(1 1 1) NbC surface (space group Fm-3m), one face of a slab cut with steps, 15.5 Å thick, lateral cell 6.34 by 6.34 Å, included angle 60°, Nb lying 1.82 Å under that face's outermost atom / r²SCAN (remark: r2SCAN probably overstates the clean faces' magnetism; may depend on the slab's thickness) / partial charge from Bader analysis: 1.39 e / minimum Nb-C distance: 2.16 Å
AlSb (space group F-43m), (100) surface, 18.5 Å slab, with a stepped cut in a cell of 6.18 × 6.18 Å, for the Al atom 0.23 Å below the outermost atom / r²SCAN (remark: the clean faces are a reconstruction, which may need heat to form; may depend on the slab's thickness) / partial charge from Bader analysis: 1.39 e / minimum Al-Sb distance: 2.513 Å
ZrS2 (space group P-3m1), (10-10) surface, 1T polytype, 15.9 Å slab, with a stepped cut in a cell of 3.68 × 11.71 Å, for the outermost S atom / r2SCAN+rVV10 / partial charge from Bader analysis: -0.98 e / minimum S-Zr distance: 2.428 Å
(1 1 1) BP surface (space group F-43m), 18.3 Å slab exposing B on one surface and P on the other, cut between planes 1.96 Å apart, 3.21 × 5.55 Å reconstructed mesh, below the B-terminated surface, the P atom 0.91 Å deeper than the outermost atom / r²SCAN (remark: may depend on the slab's thickness) / partial charge from Bader analysis: -0.64 e / minimum P-B distance: 1.912 Å
ZrN (space group Fm-3m), (210) surface, 15.4 Å slab, with a stepped cut in a cell of 4.59 × 10.25 Å, for the outermost N atom / r²SCAN (remark: r2SCAN probably overstates the clean faces' magnetism) / partial charge from Bader analysis: -1.85 e / minimum N-Zr distance: 2.218 Å / atomic moment μat: 0.00 μB
(1 1 1) CdS surface (space group F-43m), one face of a slab cut with steps, 20.4 Å thick, lateral cell 8.31 by 8.31 Å, included angle 60°, S lying 0.90 Å under that face's outermost atom / r²SCAN (remark: may depend on the slab's thickness) / partial charge from Bader analysis: -0.86 e / minimum S-Cd distance: 2.474 Å